According to r2SCAN+rVV10, Sn3Ge12Si (R3m) (+1.6% biaxial strain in the (0001) plane) (remark: doubtful) has a strain energy per atom of 5.699 meV per atom.
At the Tersoff (force field) level, trigonal GeSi5 (P3m1) (+2.4% uniaxial strain along [11-20]) shows a strain energy per atom of 5.186 meV per atom and a uniaxial stress σ (positive in tension) of 3.414 GPa.
At the SCAN+rVV10 level, HfSiO4 (F-43m) (+2.4% uniaxial strain along [110], other dimensions held) shows a strain energy per atom of 6.141 meV per atom and a uniaxial stress σ (positive in tension) of 3.713 GPa.
According to PET-OMAD-S (machine-learned potential), double perovskite NaLa2TaO6 (-1.5% biaxial strain in the (001) plane, other dimensions held) has a strain energy per atom of 4.695 meV per atom and an avg. in-plane stress (+ = tension) of -3.731 GPa.
At the MS-PBEl level, tetragonal PbSnTe2 (P4/mmm) (-1.5% biaxial strain in the (001) plane) shows a strain energy per atom of 5.928 meV per atom and an avg. in-plane stress (+ = tension) of -1.994 GPa.
According to r2SCAN-L, tetragonal Zr3Ru2Pt (P4/mmm) (+1% biaxial strain in the (001) plane) (remark: doubtful) has a strain energy per atom of 2.754 meV per atom.
According to r2SCAN+D3(BJ), monoclinic ZrTi3Se12 (Cm) (+1% uniaxial strain along [100]) has a strain energy per atom of 0.545 meV per atom and a uniaxial stress σ (positive in tension) of 0.888 GPa.
At the rigid-ion Morse (force field) level, BaCu2O2 (I41/amd) (+2% uniaxial strain along [001]) (remark: doubtful: it relaxed to a cell whose proportions differ from the given one's by over 8%) shows a strain energy per atom of 2.189 meV per atom and a uniaxial stress σ (positive in tension) of 2.139 GPa.
At the r2SCAN+D3(BJ) level, 36H-SiC (-2.25% biaxial strain in the (0001) plane, other dimensions held) shows a strain energy per atom of 21.95 meV per atom and an avg. in-plane stress (+ = tension) of -16.03 GPa.
At the GGA-PBEsol level, palmierite-type Sr3V2O8 (-1% biaxial strain in the (10-10) plane) shows a strain energy per atom of 1.747 meV per atom and an avg. in-plane stress (+ = tension) of -1.869 GPa.
According to PET-MAD-S 1.6 (machine-learned potential), rhombohedral Al7PAs6 (R3m) (+1% biaxial strain in the (0001) plane) has a strain energy per atom of 2.335 meV per atom and an avg. in-plane stress (+ = tension) of 1.582 GPa.
According to MACE-MPA-0 (machine-learned potential), monoclinic Ta5Ru (C2/m) (-0.5% biaxial strain in the (001) plane) has a strain energy per atom of 1.029 meV per atom and an avg. in-plane stress (+ = tension) of -1.923 GPa.
At the EAM (force field) level, orthorhombic TiTaCo (Fmmm) (+4.5% biaxial strain in the (010) plane, other dimensions held) shows a strain energy per atom of 59.12 meV per atom and an avg. in-plane stress (+ = tension) of 12.41 GPa.
At the MACE-MPA-0 (machine-learned potential) level, orthorhombic AgAu2Pb (Cmc2_1) (-2.25% biaxial strain in the (100) plane) shows a strain energy per atom of 2.206 meV per atom and an avg. in-plane stress (+ = tension) of -0.635 GPa.
According to PET-MAD-S 1.6 (machine-learned potential), Mg2PbZnTe4 (Pm) (+0.5% uniaxial strain along [100]) has a strain energy per atom of 0.079 meV per atom and a uniaxial stress σ (positive in tension) of 0.154 GPa.
At the r²SCAN level, orthorhombic Al4N2AsSb (Pmm2) (+2% biaxial strain in the (100) plane) (remark: doubtful: the k-mesh, or the interpolation on it, may be too coarse) shows a strain energy per atom of 5.874 meV per atom and an avg. in-plane stress (+ = tension) of 1.331 GPa.